Simulation summary

Ba<sub>2</sub>NiRhO<sub>6</sub> (P6<sub>3</sub>mc, hexagonal) by r2SCAN+U → volume 13.5 Å³/atom
Na<sub>2</sub>(OH)I (P-1, triclinic) by GGA-PBE → net moment 0.00 μB/atom
ZrTiNi<sub>6</sub> (R-3m, rhombohedral) by r²SCAN → energy of formation -0.43 eV/atom
NaCoF3 (P21/c) by r2SCAN+U → density 3.94 g/cm³, energy above competing phases -8 meV/atom
LaOs<sub>2</sub>Si<sub>2</sub> (I4/mmm, tetragonal) by GGA-PBE → net moment 0.00 μB/atom
CsP<sub>3</sub>O<sub>8</sub> (P1, triclinic) by the Bethe-Salpeter equation (on r2SCAN's bands) → binding energy of the lowest singlet exciton by the Bethe-Salpeter equation 1.746 eV, height of the first bright exciton above the lowest singlet 532 meV, total oscillator strength of the first bright exciton 0.53 per nm³, best-polarised oscillator strength of the first bright exciton 1.6 per nm³, height of the lowest singlet exciton above the lowest triplet 280.7 meV
CeCrB4 (Pbam) by r²SCAN → energy of formation -0.59 eV/atom
CuFeSeS (I212121) by r²SCAN → density 4.91 g/cm³, cohesive energy 3.96 eV/atom